am-InGaZnO4, Zn atom (bonded to 4 O; 2.33 Å from the defect) at interstitial H (charge -1; as H on metal; nearest metals Ga at 1.8 Å, In at 2.0 Å, Zn at 2.3 Å, Ga at 2.9 Å and In at 3.2 Å) by DFT (r2SCAN) (remark: not checked against measurements; a learned potential made the glass; usually not the lowest form at this charge; includes a lasting rearrangement of the glass; without the cell's charged background, about 0.2 eV higher per unit of positive charge; with the core hole its sign may differ) → initial-state ΔBE(Zn 1s) vs. the Zn mean in the defect-free film 0.02 eV, initial-state zinc 1s core-electron binding energy minus that of the same atom without the defect 0.01 eV
gaseous NBr, name: nitrogen monobromide by ωB97M-V//ωB97X-D3(BJ) (remark: spin-contaminated) → E(cation//cation) − E(cation//neutral) -0.26 eV
F solute atom at the Σ3 (112) symmetric tilt grain boundary about [1-10] in fcc Cu, one solute atom per 0.63 nm² by RPBE (remark: the same calculation in r2SCAN missed its lab check) → solute segregation energy to the lowest-energy site from a substitutional site in bulk Cu (negative if bound) -0.39 eV
c-Si, point defect Gd_Si, charge +1, Gd relaxed off the site, no free-carrier scattering by HSE06 (partly with r2SCAN force constants) + T-matrix and Boltzmann transport (remark: the same calculation in r2SCAN missed its lab check on dopants that give free carriers; rough, as it's largely extrapolated to long waves; from a small supercell, whose images affect the defect strongly) → kL (300 K, defect conc. 1e21 cm⁻³) 13.8 W/(m K)
Ir(111) slab with a PF3 adsorbate layer, 1.03 nm² cell by rev-vdW-DF2 → work function for an areal density of 3.9 adsorbates per nm² 5.49 eV, mean net charge per adsorbate from Bader analysis, coverage 3.9 per nm² 0.15 e, work function for an areal density of 4.8 adsorbates per nm² 5.53 eV, mean net charge per adsorbate from Bader analysis, coverage 4.8 per nm² 0.13 e, work function for an areal density of 5.8 adsorbates per nm² 5.53 eV, mean net charge per adsorbate from Bader analysis, coverage 5.8 per nm² 0.12 e
a shorted capacitor of wurtzite Al0.67Sc0.33N (0001) between N-ended TiN(111) electrodes, 8 cation planes thick, ordered alloy with zigzag chains of the rarer cation, rock-salt TiN strained to fit the film, abrupt single-domain model by TASK on r2SCAN+rVV10 geometries (remark: the same calculation in r2SCAN+rVV10 missed its lab check; the electrode is strained by up to 5.6%; includes any change in the interface's bonding) → change in electron Schottky barrier height on polarization reversal (P away from minus toward the electrode) -0.08 eV
Si3Ge (P-4m2) with Al on 2.08% of the Ge sites (2.5×10²⁰ cm⁻³), ordered alloy, periodic array of neutral dopants, at the undoped r2SCAN lattice, no spin-orbit coupling by TASK on r2SCAN geometries (remark: not checked against measurements) → cell volume times rms matrix element of the dopant potential between valence states separated by 0.40 Å⁻¹ and lying 0.08 eV from the band edge 220 eV Å³
bare Ru(0001), reaction Hf(NMe2)4 → Hf(NMe2)3* + NMe2* (Hf(NMe2)4 = tetrakis(dimethylamido)hafnium) at a full inhibitor layer of iodoethane (bound by EtI → C2H4* + I* + ½ H2; 2.5 per nm²), 1.57 nm² cell by optB88-vdW//r2SCAN+rVV10 (remark: not checked against measurements; from a constrained structure, not a true saddle; the inhibitors move aside, over an unknown barrier) → transition-state energy relative to the separated reactants 1.01 eV, surface reaction barrier starting from the adsorbed state 2.08 eV, ETS(inhibited) − ETS(uninhibited), each at its best site 3.57 eV